First-principles data

Q: What does RPBE-D3(0) on r²SCAN+rVV10 geometries give for one H2 molecule on free-standing monolayer h-BN with a divacancy (remark: r2SCAN+rVV10 missed its lab check on the few such cases measured; bonds of the sheet break open; one such state, which may not be the lowest)?
A: The energy relative to the free gas (dissociated and chemisorbed) is -3.45 eV.